First-principles data

MoVS3Se (space group P3m1) by PBE+D3(BJ) → formation energy -0.91 eV/atom
NbTa5C6 (space group P-3m1) by PBE → density of states within about 0.4 eV of the Fermi level 0.328 states/eV per atom
ordered Ge1.5Si1.5N4 (space group Pm), +2.25% (001) biaxial strain by PBEsol → mean in-plane stress, positive in tension 8.627 GPa
SrVO2Se (space group P4/mmm) by LDA → formation energy -2.13 eV/atom
B8N7As (space group Fmm2) by LDA → formation energy -0.97 eV/atom
VNbCB (space group R3m), +2% uniaxial strain along [0001] by PBE → lattice constant a 3.094 Å, lattice constant c 15.50 Å, density 6.465 g/cm³, mean distance to the nearest neighbour 2.168 Å, shortest distance from C to its first shell of neighbours 2.137 Å, longest distance from C to its first shell of neighbours 2.220 Å
Be3Cu (space group C2/m) by LDA → density of states within about 0.2 eV of the Fermi level 0.157 states/eV per atom
SnCdTe2 (space group P4/nmm), at a pressure of 4 GPa by rev-vdW-DF2 → density of states at the Fermi level 0.271 states/eV per atom
PbI2 (lead iodide), freestanding sheet, biaxial in-plane strain ε = +2% by PBE0@PBE → ionization energy 7.26 eV
ordered In0.5Al1.5O3 (space group Cm), +1.6% (001) biaxial strain by HSE06@PBE → calculated smallest direct gap 4.918 eV
β-NaFeO2-type magnesium silicon nitride, (010) plane strained biaxially by +2%, remaining dimensions unchanged by PBE+D3 → mean electron effective mass 0.33 m_e
ordered Sn0.125Si0.375Ge0.5 (space group Pm) by HSE06 (remark: doubtful: the step to a band edge, which was taken from another method's bands, may not hold here) → calculated band gap 0.32 eV
rutile molybdenum dioxide (space group P4_2/mnm), at a pressure of 5 GPa by optB86b-vdW → density of states within about 0.2 eV of the Fermi level 0.468 states/eV per atom, spin polarisation near the Fermi level 32.38 %, largest spin moment on one atom 1.711 μB
γ-indium(III) selenide by vdW-DF-cx (remark: doubtful: it includes the strain energy of another functional's geometry) → formation energy -0.52 eV/atom; vs experiment: In2Se3 (hexagonal): formation enthalpy -0.6766 eV/atom (298 K)
ordered Zn0.25Cd0.75Te (space group P-43m), -3.6% strain applied along the [110] axis by PBE+D3(BJ) → lowest optical phonon at the zone centre (negative if imaginary) 27.70 cm⁻¹
Cu6ZnBi (space group Pmm2), -2% (010) biaxial strain by LDA → density of states within about 0.2 eV of the Fermi level 0.287 states/eV per atom